DFT results

Q: What does PBEsol+D3(BJ) give for monoclinic BiSb3Se4Te2 (Cm)?
A: The hole mass (harmonic mean over directions) is 0.438 m_e.

Q: What does HISS give for the (110) surface of MnCu3Al4 (P4/mmm) (4.1 Å film)?
A: The calculated band gap is 0.0 eV.

Q: What does DFT-r2SCAN give for the (101) surface of tetragonal BaGe2Mn2 (I4/mmm) (7.7 Å thick) (remark: doubtful: it includes the strain energy of another functional's geometry)?
A: The surface energy is 1.0 J/m².

Task: estimate the DFT-r2SCAN result for In3GaP3Sb (Amm2).
Answer: lattice constant a 4.221 Å, lattice constant b 8.401 Å and lattice constant c 11.94 Å

Q: What does MACE-MPA-0 (machine-learned potential) give for a neutral Ga-site vacancy (next to 2 N) in orthorhombic As3Ga4N (Amm2) (32-atom supercell, elemental reference states)?
A: The defect formation energy is 1.3 eV.

Q: What does DFT-r2SCAN give for a neutral Ir vacancy (site 1 of 4) in Sc2ZrIr9 (P4/mmm) (24-atom cell)?
A: The mean outward shift of the defect site's first shell of neighbours is -0.018 Å and the largest shift of a host atom is 0.037 Å.

Task: estimate the DFT-HSE06 result for the (11-20) surface of trigonal PdRh (P3m1) (9.5 Å thick) (remark: doubtful: it includes the strain energy of another functional's geometry).
Answer: surface energy 2.0 J/m²

Q: What does DFT-HSE06 give for Al incorporated on the Ga sublattice (10-fold site) in tetragonal BaGa6Zn2 (P4/mmm) (site fraction 1/24) (remark: doubtful)?
A: The density of states within about 0.4 eV of the Fermi level is 0.297 states/eV per atom.